At the r2SCAN level, ScPd2Ag (P4/mmm) shows a mean density of states in a window of roughly ±0.2 eV centred on E_F of 0.373 states/eV per atom, a mean carrier speed at the Fermi energy of 2.550 10⁵ m/s, an intraband plasma frequency ω_p (isotropic average) of 2.607 eV, a Drude plasma frequency for light polarized in the basal plane of 2.718 eV, an intraband plasma energy for polarisation parallel to the c axis of 2.368 eV and a (ρλ)_avg over directions of 43.73 10⁻¹⁶ Ω m². At the HSE06 level, Y2S (P4/nmm) (cell parameters taken from Sc2S) shows a mean density of states in a window of roughly ±0.2 eV centred on E_F of 0.365 states/eV per atom. According to PBEsol, Pb5C4Ge (I-4m2) (+1% biaxial strain parallel to (001)) has a mean density of states in a window of roughly ±0.2 eV centred on E_F of 0.141 states/eV per atom, an E_strain of 1.302 meV per atom and a ⟨σ_∥⟩ (tension positive) of 1.039 GPa. At the revTPSS level, K2ScRuO6 (Amm2) (cell parameters taken from K2TiRuO6) shows a mean density of states in a window of roughly ±0.2 eV centred on E_F of 0.424 states/eV per atom, an electron spin polarization in an energy window around E_F of -41.03 % and a highest spin magnetic moment among all atomic sites of 0.434 μ_B. At the WC level, YTiInAl (P4mm) (remark: not the ground state) shows a mean density of states in a window of roughly ±0.2 eV centred on E_F of 0.766 states/eV per atom, a mean carrier speed at the Fermi energy of 2.626 10⁵ m/s, an electron spin polarization in an energy window around E_F of 8.68 % and a highest spin magnetic moment among all atomic sites of 0.737 μ_B. At the LDA level, Rh2PtNiAl4 (R-3m) (applied [1-100]–[0001] shear of +1.5%) shows a mean density of states in a window of roughly ±0.2 eV centred on E_F of 0.567 states/eV per atom. According to PBEsol, TiTaWAg (P4mm) (cell parameters taken from TiTaWRu) has a mean density of states in a window of roughly ±0.2 eV centred on E_F of 0.932 states/eV per atom, a mean carrier speed at the Fermi energy of 3.506 10⁵ m/s, an intraband plasma frequency ω_p (isotropic average) of 4.999 eV, a Drude plasma frequency for light polarized in the basal plane of 4.743 eV, an intraband plasma energy for polarisation parallel to the c axis of 5.476 eV and a (ρλ)_avg over directions of 8.299 10⁻¹⁶ Ω m². According to HSE06, Mn6N (P-31m) (-0.8% biaxial strain parallel to (0001)) has a mean density of states in a window of roughly ±0.2 eV centred on E_F of 0.621 states/eV per atom, an E_strain of 1.758 meV per atom and a ⟨σ_∥⟩ (tension positive) of -3.704 GPa.